First-principles data

| crystal | symmetry | system | method | calculated band gap [eV] | experiment |
|---|---|---|---|---|---|
| Ni$_{4}$ZrP$_{2}$ | P4$_{2}$/mnm | (0 0 1)-oriented surface, 5.3 Å film | LDA | 0.0 | - |
| ordered GaAs$_{0.5}$Sb$_{0.5}$ | P2$_{1}$ | (1 0 0)-oriented surface, 11.4 Å film | HSE06 | 0.0 | bulk GaAs0.5Sb0.5 (alloy, F-43m): band gap = 0.81 eV |
| LaBiPbSnO6 | R3 | - | r2SCAN | 2.4 | - |
| TiWO$_{4}$ | P2$_{1}$2$_{1}$2 | (1 0 0)-oriented surface, 4.6 Å film | PBEsol | 0.2 | - |
| WNbSSe$_{3}$ | Pmn2$_{1}$ | nanosheet, 1 layer | HSE06+D3(BJ) | 0.0 | - |
| Ni$_{4}$Co | I4/m | (1 1 0)-oriented surface, 3.9 Å film | HSE06 | 0.0 | - |
| SrRuNiSi2 | I-4m2 | - | HISS+SOC | 0.0 | - |
| L12 Ir$_{3}$Ti | - | (1 1 1)-oriented surface, 4.4 Å film | HSE06 | 0.0 | - |
| Ga2NP | Pmc21 | - | HSE06 | 1.0 | - |
| Ag$_{3}$La$_{5}$ | P4/mmm | (1 1 0)-oriented surface, 8.0 Å film | r2SCAN | 0.0 | - |
| Rh$_{2}$TaMg | P4/mmm | (1 1 0)-oriented surface, 10.7 Å film | HSEsol+SOC | 0.0 | - |
| Ga$_{2}$Pd$_{3}$Mg$_{3}$ | Cmcm | (1 1 0)-oriented surface, 7.7 Å film | r²SCAN-L | 0.0 | - |
| Zn$_{4}$TaZr$_{5}$ | P4/mmm | (1 1 0)-oriented surface, 9.4 Å film | HSE06 | 0.0 | - |
| InNbO4 | P2/c | - | HSE06 | 4.8 | - |
| CuRh$_{4}$ | I4/m | - | PBEsol | 0.0 | - |
| Cu$_{4}$HfY | P4/mmm | - | r2SCAN | 0.0 | - |
| PdMg$_{2}$ | I4/mcm | (1 0 0)-oriented surface, 9.5 Å film | HSE06 | 0.0 | - |
| ZnHgSeTe | P3m1 | (11-20)-oriented surface, 4.3 Å film | r2SCAN | 2.2 | - |
| Ga$_{2}$PtZr | Pnma | - | r2SCAN | 0.0 | - |
| TaZr$_{3}$Se$_{8}$ | R-3m | nanosheet, 2 layers | HISS | 0.0 | - |
| Ni$_{4}$Ti$_{2}$ZrHfSi$_{4}$ | Cm | - | r²SCAN+rVV10 | 0.0 | - |
| Co$_{2}$Y$_{2}$Mg$_{3}$ | Cmmm | (1 0 0)-oriented surface, 5.6 Å film | HSE06 | 0.0 | - |
| Ga$_{2}$ZnTi$_{5}$ | I4/mmm | (1 0 0)-oriented surface, 9.9 Å film | HSE06 | 0.0 | - |
| W$_{5}$NbTa$_{3}$ | Imm2 | - | HSE06 | 0.0 | - |